DFT results

| Crystal | Space group | Case | Method | Result | expt. |
|---|---|---|---|---|---|
| NaC7 | Cmmm | - | r²SCAN+rVV10 | crystal density 2.06 g/cm³; atomisation energy per atom 6.85 eV atom⁻¹; Fermi-level density of states 0.24 per eV per atom | - |
| LaLuSe2 | Fd-3m | - | r2SCAN meta-GGA | crystal density 7.79 g/cm³; ΔE vs. competing phases 7 meV/atom; atomisation energy per atom 5.35 eV atom⁻¹; Fermi-level density of states 0.52 per eV per atom | - |
| Pu3Ru | Pnma | - | DFT (PBE) | crystal density 13.89 g/cm³; ΔE vs. competing phases 91 meV/atom; atomisation energy per atom 4.20 eV atom⁻¹; Fermi-level density of states 4.43 per eV per atom | - |
| U4Ir7Be6 | Im-3m | spin-restricted | r2SCAN meta-GGA | crystal density 15.50 g/cm³; atomisation energy per atom 6.00 eV atom⁻¹; Fermi-level density of states 1.34 per eV per atom | - |
| K2FeP2O7 | P-421m | - | r²SCAN+U | crystal density 2.82 g/cm³ | - |
| B-niobium pentoxide | - | - | DFT (PBE) | crystal density 5.05 g/cm³; ΔE vs. competing phases 22 meV/atom; atomisation energy per atom 6.87 eV atom⁻¹ | density = 5.29 g/cm³ (B, X-ray); Nb2O5 (phase not stated): cohesive energy = 6.79 eV per atom |
| KBaCrF6 | P63mc | - | r²SCAN+U | crystal density 4.35 g/cm³ | - |
| Si3O4BrCl3 | C2 | - | r2SCAN meta-GGA | crystal density 1.72 g/cm³; ΔE vs. competing phases 16 meV/atom; atomisation energy per atom 5.01 eV atom⁻¹ | - |
| Rb2Sn2O3 | R-3m | - | r²SCAN+rVV10 | crystal density 4.78 g/cm³; ΔE vs. competing phases -53 meV/atom; atomisation energy per atom 4.07 eV atom⁻¹ | - |
| La2Si2Te | P-6m2 | - | r2SCAN meta-GGA | crystal density 5.75 g/cm³; ΔE vs. competing phases 8 meV/atom; atomisation energy per atom 5.10 eV atom⁻¹; Fermi-level density of states 0.38 per eV per atom | - |
| CsCu2AuSe2 | C2/m | - | DFT (PBE) | crystal density 5.30 g/cm³; ΔE vs. competing phases -11 meV/atom; atomisation energy per atom 3.16 eV atom⁻¹ | - |
| VO (vanadium monoxide) | Pmmn | - | r²SCAN+U | crystal density 5.55 g/cm³; ΔE vs. competing phases -13 meV/atom | VO (Fm-3m): density = 5.758 g/cm³ |